formula, space group, case, theory, Cl off-site displacement Δr [Å]
cubic diamond (carbon), -, "substitutional Cl dopant (Cl_C), charge -1, 2 unpaired electrons", r²SCAN, 0.41
cubic indium(III) arsenide, "F4̄3m, No. 216", "substitutional Cl impurity at the As site (Cl_As), charge +2", r²SCAN, 0.00
zinc-blende GaAs, F-43m, "Cl on As's site, neutral, Cl relaxed off the site", r²SCAN, 0.96
zinc-blende GaP, F-43m, "Cl on P's site, charge +2", r²SCAN, 0.00
3C-silicon carbide, "F4̄3m, No. 216", "substitutional Cl impurity at the C site (Cl_C), charge +1", r²SCAN, 0.00